| Formula | Symmetry | Method | Smallest vertical gap relative to the band gap Eg, both from DD-r2SCANH [eV] |
|---|---|---|---|
| hexagonal LaBr3 | P63/m | DD-r²SCANH with spin-orbit coupling | 0.00 |
| AgYS2 | Pnma | DD-r²SCANH with spin-orbit coupling | 0.00 |
| arsenolite (tetraarsenic hexoxide) | - | DD-r²SCANH with spin-orbit coupling | 0.06 |
| ZnLiNaS2 | P3m1 | DD-r²SCANH with spin-orbit coupling | 0.00 |